CF₂ on θ-TaN(0001) with a full NH layer in place of the next N layer (molecular adsorption, coverage 1.12 nm⁻²) was studied in rev-vdW-DF2 (remark: an idealized termination; at best metastable, as a reacted form is lower in r2SCAN+rVV10; a bond of the surface opens), where its shortest bond from adsorbate C to surface N equals 1.25 Å.
the CH₃ adsorption complex on fully NH-terminated TiN(111), the NH sitting in the following N layer positions (molecular adsorption, coverage 1.08 nm⁻²) was studied in r²SCAN+rVV10 (remark: an idealized termination; at best metastable, as a reacted form is lower in r2SCAN+rVV10; a bond of the surface opens), where its shortest bond from adsorbate C to surface N equals 1.44 Å and its largest change in C-H bond length on adsorption equals 0.023 Å.